First-principles data

compound & symmetry & theory & remark & highest zone-center phonon frequency [cm⁻¹] \\
\hline
Y4SnC2Bi & P-6m2 & MACE-MPA-0 (machine-learned potential) & without LO-TO splitting & 335 \\
BaSrCu$_{2}$Si$_{2}$ (barium strontium copper silicide) & P$\bar{3}$m1, #164 & PBEsol & without LO-TO splitting & 296 \\